formula & symmetry & functional & result \\
\hline
Sr2TiRuO6 & P4/mbm & r²SCAN & crystal density 5.82 g/cm^3; decomposition energy (negative if stable) -2 meV atom⁻¹; E_coh per atom 5.92 eV atom⁻¹; N(EF) 0.13 per eV per atom \\
TlAl3Te5 & I212121 & r²SCAN+rVV10 & total magnetic moment per atom 0.00 Bohr magnetons per atom \\